First-principles data

Crystal; Space group; System; Method; Result
Al6P5As; C222; germanium substituting for aluminum (next to 4 P), with 2.78% germanium; DFT-r2SCAN; "unit-cell parameter a 5.517 angstrom; cell length b 16.55 angstrom; unit-cell edge length c 5.499 angstrom; average of the 4 shortest interatomic distances from the doping site 2.392 angstrom; change in cell volume per atom -0.024 %"
Y2PTe; P63/mmc; -; DFT-r2SCAN; "unit-cell parameter a 4.115 angstrom; unit-cell edge length c 14.19 angstrom; mass per unit volume 5.371 g/cm³; mean distance to the closest neighbouring atom 2.888 angstrom; shortest interatomic contact 2.803 angstrom"
Ru3Sn7; Im-3m; Ag substituting for Sn (7-fold site), 1 in 28; DFT-r2SCAN; "unit-cell parameter a 9.390 angstrom; average of the 7 shortest interatomic distances from the doping site 2.913 angstrom; change in cell volume per atom -0.464 %"
BaCaZnS3; Cmcm; gallium substituting for zinc, 1 in every 6 substituted; DFT-r2SCAN; "unit-cell parameter a 4.138 angstrom; cell length b 13.57 angstrom; unit-cell edge length c 10.60 angstrom; average of the 4 shortest interatomic distances from the doping site 2.416 angstrom; change in cell volume per atom 0.649 %"